First-principles data

In3Te2Se (I4/mmm) / r2SCAN+rVV10 / magnetic moment per atom: 0.00 μ_B/atom
V2ScO4 (I41/amd) / r²SCAN / magnetic moment per atom: 0.00 μ_B/atom
Sc15Hf11N27 (P3m1) / r2SCAN+rVV10 / magnetic moment per atom: 0.00 μ_B/atom
Mg23Sc4 (F-43m) / r²SCAN / magnetic moment per atom: 0.00 μ_B/atom
Bi5As11O23 (P1) / r2SCAN+rVV10 / magnetic moment per atom: 0.00 μ_B/atom
Mg3BaKAs3 (P4/nmm) / r2SCAN+rVV10 / magnetic moment per atom: 0.00 μ_B/atom
AlTcTi2 (Pmma) / GGA-PBEsol / magnetic moment per atom: 0.00 μ_B/atom
MoAs23Te24Se23Br (P1) / r2SCAN+rVV10 / magnetic moment per atom: 0.00 μ_B/atom